monoclinic InZnI3 in C2/m by evGW0@r²SCAN => calculated VBM–CBM gap 4.3 eV
cubic thallium astatide in Fm-3m by LAK => electron effective mass 0.27 m0